Simulation summary

compound; space group; case; functional; remark; result
tantalum in place of an nickel atom in amorphous Ni55W45; -; site-averaged; RPBE on r2SCAN geometries; "not checked against measurements; a learned potential made the glass"; substitutional defect formation energy (bulk Ta and bulk Ni reservoirs) 0.31 eV
TiAl3; No. 139; V_Ti–P complex, 3 Ti and 9 Al around P, one Al hop giving V_Al + Al_Ti, vacancy E_f included, relative to P in P2(g) and removed Ti in its elemental phase; r2SCAN; not checked against measurements; "heat of solution without zero-point correction 0.99 eV; dissolution energy including zero-point vibrational energy 1.01 eV"
fluorinated Y2O3(111) surface of the bixbyite phase at a F coverage of 3.1 nm⁻²; -; reaction YI2* + F* → Y vacancy + YFI2(g) at a top Y atom (originally bonded to 3 O and 3 F), 1.94 nm² supercell; rev-vdW-DF2//r2SCAN+rVV10; "not checked against measurements; a state may be metastable"; desorption energy (E_des) of the etch product 7.65 eV
rutile (TiO2); -; fluorine substituting for oxygen paired with aluminum substituting for titanium, q = -1, S = 1/2, approximately C1 symmetry; HSE06; -; "sum of Al atomic spin populations 0.00 electrons; sum of F atomic spin populations 0.00 electrons; sum of O atomic spin populations 0.05 electrons; sum of Ti atomic spin populations 0.95 electrons"
α-cristobalite SiO2(101) surface with 4.9 single silanol groups per nm²; -; band of the Si-O stretch of OH bonded to Hf and Si (one mode per cell) at the reacting site before the step O-HfCl3* + Me2NNH2 → O-HfCl2(NHNMe2)* + HCl (earlier: HfCl4 binds at O-H and loses Cl as HCl), 1.6 nm² surface cell; r2SCAN+rVV10; "not checked against measurements; less sure, as it couples to atoms that were held"; infrared band strength per cell for out-of-plane polarisation 28 km/mol
OH(ads) on CO-precovered Mo(110) with a CO areal density of 10.7 × 10^14 cm⁻²; -; supercell area of 1.12 nm²; RPBE//rev-vdW-DF2; the same calculation in rev-vdW-DF2 missed its lab check on clean surfaces; "formation energy (reference species: H2O(g), H2(g)) -0.04 eV; coverage-induced change in adsorption energy from the clean surface (positive if weaker) 0.84 eV"
hydroxylated (-111) surface of monoclinic HfO2 (2.3 terminal OH/nm², 2.3 bridging OH/nm², 2.3 H2O/nm²); -; "N atom (in C8H25N4Sn; bonded to 2 C and Sn, and to Hf of the surface) of reacted Sn(NMe2)4 (turned into C8H25N4Sn (with H from the slab, on Hf and O)), coverage 0.76 × 10¹⁴ cm⁻²"; r2SCAN+rVV10; other products may be lower; "bond length d(N-C) 1.48 angstrom; bond length d(N-Sn) 2.26 angstrom; N(adsorbate)-Hf(surface) bond distance 2.48 angstrom; vertical distance above the highest heavy atom of the adsorbate-free surface 0.6 angstrom"
3C-SiC (F-43m) with Cd on 3.12% of the C sites (1.5×10²¹ cm⁻³); -; periodic array of neutral dopants, at the undoped r2SCAN lattice, no spin-orbit coupling; TASK on r2SCAN geometries; "not checked against measurements; its carriers are neither clearly free nor bound"; "computed centroid of the lowest majority-spin in-gap impurity band above the VBM 1.71 eV; computed lower band edge of the lowest impurity band in the majority-spin channel inside the gap, above the valence-band top 1.56 eV; computed top of the lowest impurity band in the majority-spin channel in the band gap, measured from the valence band maximum 2.05 eV; occupancy f of the lowest majority-spin impurity band (IB) in the gap 100 %; localisation on the Cd atom of the lowest majority-spin in-gap impurity band 29 %; localisation on the atoms neighbouring Cd of the lowest majority-spin in-gap impurity band 27 %"
the gas-phase protolysis Rh(NH2)Cl2 + NH3 → Rh(NH2)2Cl + HCl; -; -; collision-limit rate theory on ωB97M-V//ωB97X-D3(BJ); "this method missed its lab check on rates; no saddle was found, and the real rate may be far lower; needs a change of spin, so may be far slower; the pair may be trapped as a complex; a second search found a slower path, over a saddle"; "log₁₀ k_∞ at 100 °C (upper limit, singlet PES, k_∞ in cm³ molec⁻¹ s⁻¹) -16.5; log₁₀ k_∞ at 200 °C (upper limit, singlet PES, k_∞ in cm³ molec⁻¹ s⁻¹) -15.1; log₁₀ k_∞ at 300 °C (upper limit, singlet PES, k_∞ in cm³ molec⁻¹ s⁻¹) -14.2; log₁₀ k_∞ at 400 °C (upper limit, singlet PES, k_∞ in cm³ molec⁻¹ s⁻¹) -13.6"
HfF4 adsorbed on Si-terminated HfSi(210) (axes b < c < a); -; -; rev-vdW-DF2; this method missed its lab check; "E_ad (negative = bound) -2.27 eV; formation energy referenced to solid Hf and gas-phase HF and H2 -8.66 eV"
gaseous Sb(OEt)3; -; name: triethoxoantimony; binary-encounter-Bethe (BEB) theory on G0W0 levels//ωB97X-D3(BJ); not checked against measurements; "total electron-impact ionization cross section at 10 eV 0.0290 Å²; total electron-impact ionization cross section at 12 eV 0.811 Å²; total electron-impact ionization cross section at 15 eV 3.31 Å²; total electron-impact ionization cross section at 20 eV 9.16 Å²; total electron-impact ionization cross section at 30 eV 18.0 Å²; total electron-impact ionization cross section at 50 eV 25.4 Å²"
Si(100)-(2×1)-H phase with all dimers doubly occupied as H–Si–Si–H; -; "band of the bend of CH bonded to two C (the 7th highest in wavenumber of 7 such; one mode per cell) at the reacting site after the step Si-H* + CoCp2 → Si-C5H5* + CoH(C5H5), 1.2 nm² surface cell"; PBEsol; "not checked against measurements; the product may have lower forms; rough, from few k-points"; IR intensity per cell summed over both in-plane directions 0.9 km/mol